Calculated properties

- strontium hexafluorozirconate (R-3): r²SCAN (remark: doubtful) me* 3.37 m_e
- Sn3Hf2S4Se6 (P3m1), (0001)-plane biaxial strain: +0.75%: r2SCAN+rVV10 me* 0.55 m_e
- orthorhombic perovskite potassium niobium oxide, pressurized to 2.5 GPa: r²SCAN me* 0.50 m_e
- C3H3BrN2O3 (P21/m): r2SCAN+D3(BJ) me* 4.57 m_e
- Y2ScTiO6 (R-3): mBJ me* 1.95 m_e
- Zn2Hg3Te5 (Cm): r²SCAN me* 0.03 m_e
- SrHgGeSe4 (Ama2), at 1 GPa: GGA-PBEsol me* 0.44 m_e
- Ca3BaO12 (C2): mBJ me* 2.13 m_e
- Ru2As2TeSe (P-1): r²SCAN me* 0.83 m_e
- Ge3SiC4 (P-6m2), -1% uniaxial strain along [11-20]: GFN1-xTB (tight binding) (remark: doubtful: it relaxed to a cell whose proportions differ from the given one's by over 8%) me* 0.58 m_e
- MgSnPBi (I212121): r²SCAN (remark: doubtful: the gap is so narrow that the bands may be inverted) me* 0.05 m_e
- TiRbPO5 (Pna21): TASK (remark: doubtful) me* 2.39 m_e